First-principles data

DFT-HSE06 run on C on N's site with added H near the interface of Si3N4 on the polar faces of GaN, 1.4 Å into the GaN from interface 1, the Ga face, (0001), of GaN against Si3N4 (remark: one site in one model; shallow levels aren't counted; its depth differs with its charge) finished: charge state with the lowest formation energy at every Fermi level in the GaN gap = 0.00 e
TASK run on oxygen vacancy near the interface of (0001)-oriented GaN with HfO₂, 1.9 Å into the amorphous HfO2 from interface 2, the N face, (000-1), of GaN against HfO2, at a site bonded to 2 Hf (remark: one site in one model; shallow levels aren't counted; a nearby site is lower; a lower state of another sort isn't counted; includes a wider rearrangement of the stack; a lower structure may be missing) finished: charge state with the lowest formation energy at every Fermi level in the GaN gap = 2 e
DFT-r2SCAN run on substitutional Ga on the Al site near the interface of Al₂O₃ on GaN(0001), 1.1 Å into the amorphous Al2O3 from interface 2, the N face, (000-1), of GaN against Al2O3, at a site bonded to 1 N + 4 O (remark: one site in one model; shallow levels aren't counted) finished: charge state with the lowest formation energy at every Fermi level in the GaN gap = 0.00 e
HISS run on substitutional O on the N site near the interface of Al₂SiO₅ on GaN(0001), 4.1 Å into the GaN from interface 1, the Ga face, (0001), of GaN against Al2SiO5 (remark: one site in one model; shallow levels aren't counted) finished: charge state with the lowest formation energy at every Fermi level in the GaN gap = 1 e